Calculated properties

With r²SCAN, we obtain for an In atom (bonded to 5 O; 2.64 Å from the defect) at interstitial H (charge -1; as a hydroxyl; nearest metals In at 2.6 Å, In at 2.6 Å, Ga at 2.7 Å, Ga at 2.8 Å and In at 2.8 Å) in underdense amorphous InGaZnO4 of density 5.24 g/cm³ (remark: not checked against measurements; a learned potential made the glass; metals trap two of the electrons, and in HSE06 such forms are almost never as stable as charge +1; without the cell's charged background, about 0.2 eV higher per unit of positive charge; with the core hole its sign may differ) a ΔE_B(In 1s, initial state) with respect to the pristine-film In average of 0.27 eV and an In 1s binding energy shift in the initial-state approximation, relative to the same atom without the defect of -0.06 eV.